According to LDA, a neutral Ga vacancy (site 2 of 4) in Ga4Se3S (Pmc21) (32-atom cell) (remark: doubtful: the moment doesn't fit the electron count, so bands are partly filled on this k-mesh) has a total spin magnetic moment of the cell of 0.595 μ_B and a maximum local spin moment of 0.194 μ_B.
According to r²SCAN, YHfNi (P4/nmm) has a mean density of states in a window of roughly ±0.2 eV centred on E_F of 0.939 states/eV per atom.